Calculated properties

Calculations on Ba2 In1 Ir3 Sn4 (space group P-4m2, tetragonal) with DFT (r2SCAN) yield an interband imaginary permittivity ε″ at 3 eV of 8.4 and an interband imaginary permittivity ε″ at 5 eV of 6.9. Calculations on Ga2 Mg1 Sc2 (space group P4/mbm, tetragonal) with DFT (r2SCAN) yield an interband imaginary permittivity ε″ at 0.5 eV of 75, an interband imaginary permittivity ε″ at 0.75 eV of 45, an interband imaginary permittivity ε″ at 1 eV of 21, an interband imaginary permittivity ε″ at 1.25 eV of 21, an interband imaginary permittivity ε″ at 1.5 eV of 21 and an interband imaginary permittivity ε″ at 2 eV of 16. Calculations on La3ScIr8 (space group R3m) with DFT (r2SCAN) yield an interband imaginary permittivity ε″ at 0.5 eV of 96, an interband imaginary permittivity ε″ at 0.75 eV of 71, an interband imaginary permittivity ε″ at 1 eV of 61, an interband imaginary permittivity ε″ at 1.25 eV of 53, an interband imaginary permittivity ε″ at 1.5 eV of 53 and an interband imaginary permittivity ε″ at 2 eV of 32. With r²SCAN+rVV10, we obtain for Ta3Te4Se2 (space group C2/m) an interband imaginary permittivity ε″ at 3 eV of 7.6 and an interband imaginary permittivity ε″ at 5 eV of 9.9. With DFT (r2SCAN), we obtain for As3 Au1 Ca2 Pd4 (space group P-4m2, tetragonal) an interband imaginary permittivity ε″ at 0.5 eV of 54, an interband imaginary permittivity ε″ at 0.75 eV of 32, an interband imaginary permittivity ε″ at 1 eV of 27, an interband imaginary permittivity ε″ at 1.25 eV of 21, an interband imaginary permittivity ε″ at 1.5 eV of 17 and an interband imaginary permittivity ε″ at 2 eV of 11. With DFT (r2SCAN), we obtain for Cd1 Li4 (space group C2/m, monoclinic) an interband imaginary permittivity ε″ at 0.5 eV of 46, an interband imaginary permittivity ε″ at 0.75 eV of 38, an interband imaginary permittivity ε″ at 1 eV of 19, an interband imaginary permittivity ε″ at 1.25 eV of 8.7, an interband imaginary permittivity ε″ at 1.5 eV of 5.1 and an interband imaginary permittivity ε″ at 2 eV of 2.2. Calculations on Ag2 Mg5 (space group C2/c, monoclinic) with DFT (r2SCAN) yield an interband imaginary permittivity ε″ at 3 eV of 4.7 and an interband imaginary permittivity ε″ at 5 eV of 1.0. Calculations on La1 Pt4 Sn3 Sr2 (space group P-4m2, tetragonal) with DFT (r2SCAN) yield an interband imaginary permittivity ε″ at 0.5 eV of 57, an interband imaginary permittivity ε″ at 0.75 eV of 39, an interband imaginary permittivity ε″ at 1 eV of 24, an interband imaginary permittivity ε″ at 1.25 eV of 22, an interband imaginary permittivity ε″ at 1.5 eV of 22 and an interband imaginary permittivity ε″ at 2 eV of 13. With DFT (r2SCAN), we obtain for Hf2 In1 N1 (space group P6<sub>3</sub>/mmc, hexagonal) an interband imaginary permittivity ε″ at 3 eV of 14 and an interband imaginary permittivity ε″ at 5 eV of 7.7. Calculations on Er2 In1 Ni2 (space group Cmmm, orthorhombic) with DFT (r2SCAN) yield an interband imaginary permittivity ε″ at 3 eV of 11 and an interband imaginary permittivity ε″ at 5 eV of 6.9. With DFT (r2SCAN), we obtain for Ir1 Rh3 Sc4 (space group I4/mmm, tetragonal) an interband imaginary permittivity ε″ at 3 eV of 6.3 and an interband imaginary permittivity ε″ at 5 eV of 15. With DFT (r2SCAN), we obtain for Sr4In3 (space group R-3) an interband imaginary permittivity ε″ at 3 eV of 5.9 and an interband imaginary permittivity ε″ at 5 eV of 3.8. With DFT (r2SCAN), we obtain for In3 Pt2 Ti2 Y1 (space group Amm2, orthorhombic) an interband imaginary permittivity ε″ at 3 eV of 17 and an interband imaginary permittivity ε″ at 5 eV of 8.6. Calculations on Ag6SnSb (space group Pmm2) with DFT (r2SCAN) yield an interband imaginary permittivity ε″ at 0.5 eV of 65, an interband imaginary permittivity ε″ at 0.75 eV of 44, an interband imaginary permittivity ε″ at 1 eV of 29, an interband imaginary permittivity ε″ at 1.25 eV of 27, an interband imaginary permittivity ε″ at 1.5 eV of 30 and an interband imaginary permittivity ε″ at 2 eV of 30. Calculations on HfTi5Ru6 (space group Immm) with DFT (r2SCAN) yield an interband imaginary permittivity ε″ at 0.5 eV of 15, an interband imaginary permittivity ε″ at 0.75 eV of 19, an interband imaginary permittivity ε″ at 1 eV of 18, an interband imaginary permittivity ε″ at 1.25 eV of 17, an interband imaginary permittivity ε″ at 1.5 eV of 19 and an interband imaginary permittivity ε″ at 2 eV of 37. Calculations on Ga4 La2 Ni3 Zn1 (space group P-4m2, tetragonal) with DFT (r2SCAN) yield an interband imaginary permittivity ε″ at 3 eV of 12 and an interband imaginary permittivity ε″ at 5 eV of 7.3. With DFT (r2SCAN), we obtain for Au1 Sb3 Zr5 (space group P6<sub>3</sub>/mcm, hexagonal) an interband imaginary permittivity ε″ at 3 eV of 12 and an interband imaginary permittivity ε″ at 5 eV of 14. Calculations on In2 Rh2 Sn1 (space group P4/mbm, tetragonal) with DFT (r2SCAN) yield an interband imaginary permittivity ε″ at 0.5 eV of 27, an interband imaginary permittivity ε″ at 0.75 eV of 24, an interband imaginary permittivity ε″ at 1 eV of 21, an interband imaginary permittivity ε″ at 1.25 eV of 25, an interband imaginary permittivity ε″ at 1.5 eV of 24 and an interband imaginary permittivity ε″ at 2 eV of 18. With r²SCAN+rVV10, we obtain for As1 Ge1 I2 La4 (space group P2/m, monoclinic) an interband imaginary permittivity ε″ at 0.5 eV of 29, an interband imaginary permittivity ε″ at 0.75 eV of 9.3, an interband imaginary permittivity ε″ at 1 eV of 15, an interband imaginary permittivity ε″ at 1.25 eV of 8.1, an interband imaginary permittivity ε″ at 1.5 eV of 4.2 and an interband imaginary permittivity ε″ at 2 eV of 4.3. With DFT (r2SCAN), we obtain for BaPdPt2 (space group R-3m) an interband imaginary permittivity ε″ at 0.5 eV of 62, an interband imaginary permittivity ε″ at 0.75 eV of 29, an interband imaginary permittivity ε″ at 1 eV of 26, an interband imaginary permittivity ε″ at 1.25 eV of 31, an interband imaginary permittivity ε″ at 1.5 eV of 20 and an interband imaginary permittivity ε″ at 2 eV of 27. Calculations on Au1 Bi1 Mg1 (space group F-43m, cubic) with r²SCAN+rVV10 yield an interband imaginary permittivity ε″ at 0.5 eV of 17, an interband imaginary permittivity ε″ at 0.75 eV of 16, an interband imaginary permittivity ε″ at 1 eV of 15, an interband imaginary permittivity ε″ at 1.25 eV of 15, an interband imaginary permittivity ε″ at 1.5 eV of 15 and an interband imaginary permittivity ε″ at 2 eV of 15. With DFT (r2SCAN), we obtain for δ-Pd<sub>2</sub>Al<sub>3</sub> (space group P-3m1, trigonal) an interband imaginary permittivity ε″ at 3 eV of 8.6 and an interband imaginary permittivity ε″ at 5 eV of 7.2. With DFT (r2SCAN), we obtain for Pt3 Rh1 Sb4 (space group P2/m, monoclinic) an interband imaginary permittivity ε″ at 3 eV of 7.9 and an interband imaginary permittivity ε″ at 5 eV of 8.9. Calculations on Y2AuGe (space group P21/m) with DFT (r2SCAN) yield an interband imaginary permittivity ε″ at 0.5 eV of 34, an interband imaginary permittivity ε″ at 0.75 eV of 16, an interband imaginary permittivity ε″ at 1 eV of 13, an interband imaginary permittivity ε″ at 1.25 eV of 16, an interband imaginary permittivity ε″ at 1.5 eV of 20 and an interband imaginary permittivity ε″ at 2 eV of 17. Calculations on Ag3 Au1 Ba2 Ga4 (space group P-4m2, tetragonal) with DFT (r2SCAN) yield an interband imaginary permittivity ε″ at 0.5 eV of 81, an interband imaginary permittivity ε″ at 0.75 eV of 42, an interband imaginary permittivity ε″ at 1 eV of 33, an interband imaginary permittivity ε″ at 1.25 eV of 31, an interband imaginary permittivity ε″ at 1.5 eV of 27 and an interband imaginary permittivity ε″ at 2 eV of 13. Calculations on Ga1 Pd5 Y1 (space group P4/mmm, tetragonal) with DFT (r2SCAN) yield an interband imaginary permittivity ε″ at 0.5 eV of 14, an interband imaginary permittivity ε″ at 0.75 eV of 28, an interband imaginary permittivity ε″ at 1 eV of 23, an interband imaginary permittivity ε″ at 1.25 eV of 13, an interband imaginary permittivity ε″ at 1.5 eV of 12 and an interband imaginary permittivity ε″ at 2 eV of 22. With DFT (r2SCAN), we obtain for HgTl (space group Pm-3m) an interband imaginary permittivity ε″ at 3 eV of 19 and an interband imaginary permittivity ε″ at 5 eV of 4.2. With DFT (r2SCAN), we obtain for Ca2 La2 Pt2 Rh1 (space group C2/m, monoclinic) an interband imaginary permittivity ε″ at 3 eV of 8.6 and an interband imaginary permittivity ε″ at 5 eV of 7.0. Calculations on Nb1 V1 W1 (space group P4/nmm, tetragonal) with DFT (r2SCAN) yield an interband imaginary permittivity ε″ at 3 eV of 20 and an interband imaginary permittivity ε″ at 5 eV of 19. Calculations on Bi1 Rh1 Sb1 (space group P2<sub>1</sub>/c, monoclinic) with DFT (r2SCAN) yield an interband imaginary permittivity ε″ at 3 eV of 25 and an interband imaginary permittivity ε″ at 5 eV of 8.5. Calculations on Ag2GeTe4 (space group I-42m) with r²SCAN+rVV10 yield an interband imaginary permittivity ε″ at 0.5 eV of 38, an interband imaginary permittivity ε″ at 0.75 eV of 21, an interband imaginary permittivity ε″ at 1 eV of 17, an interband imaginary permittivity ε″ at 1.25 eV of 9.4, an interband imaginary permittivity ε″ at 1.5 eV of 8.4 and an interband imaginary permittivity ε″ at 2 eV of 5.3. With DFT (r2SCAN), we obtain for As2 C2 Hf1 Nb3 (space group P3m1, trigonal) an interband imaginary permittivity ε″ at 0.5 eV of 49, an interband imaginary permittivity ε″ at 0.75 eV of 29, an interband imaginary permittivity ε″ at 1 eV of 30, an interband imaginary permittivity ε″ at 1.25 eV of 31, an interband imaginary permittivity ε″ at 1.5 eV of 29 and an interband imaginary permittivity ε″ at 2 eV of 22.